| Formula | Case | Functional | Remark | Initial-state contribution to the O 1s binding energy shift from the average over O atoms in the defect-free film [eV] |
|---|---|---|---|---|
| a-InGaZnO4 cooled at a rate of 270 × 10¹² K/s | O atom (neighbours Ga at 1.81 Å (which has 4 O), In at 2.09 Å (6 O), In at 2.14 Å (6 O)), defect-free, quenched sample 6 | r2SCAN | not checked against measurements; a learned potential made the glass | -0.18 |